First-principles data

Formula	Symmetry	Case	Theory	Heat of formation [eV per atom]	experiment
Cu<sub>3</sub>WAsSe<sub>3</sub>	Cmc2<sub>1</sub>, orthorhombic	NM calculation	DFT-r2SCAN	-0.3	-
Mg11V10O21	Cm	-	DFT-r2SCAN	-2.6	-
PtV2O6	C2/c	-	DFT-r2SCAN	-2.0	-
Pt3Ge2	Cmcm	-	DFT-r2SCAN	-0.4	-
Mo<sub>2</sub>NiRu	Pmmn, orthorhombic	-	DFT-r2SCAN	0.0	-
B<sub>2</sub>S<sub>3</sub>	P-6c2, hexagonal	-	vdW-DF3-opt2	-0.3	B2S3 (phase not stated): formation enthalpy -57 kcal/mol, or -0.494 eV/atom (298 K)
Cs2Hg	R-3m	-	vdW-DF-cx	-0.1	-
NiZnSi	Pnma	-	DFT-r2SCAN	-0.3	-
YTa(BF4)2F6	P422	-	DFT-r2SCAN	-3.5	-
Hf<sub>4</sub>Ti<sub>2</sub>TlPbB<sub>10</sub>	Pmn2<sub>1</sub>, orthorhombic	-	DFT-r2SCAN	-0.9	-
LiBaF3	Pm-3m	-	DFT-r2SCAN	-3.8	-
KAlTe<sub>2</sub>	I4/mcm, tetragonal	-	r2SCAN+rVV10	-1.0	-
LiCoC<sub>4</sub>O<sub>4</sub>	P-43m, cubic	-	r2SCAN+rVV10	-0.8	-
HfPt<sub>6</sub>Ag	R-3m, rhombohedral	-	DFT-r2SCAN	-0.6	-
HfMo<sub>3</sub>O<sub>8</sub>	P3m1, trigonal	-	DFT-HSE06	-2.3	-
CaY<sub>2</sub>O<sub>4</sub>	Pnma, orthorhombic	-	DFT-r2SCAN	-3.6	-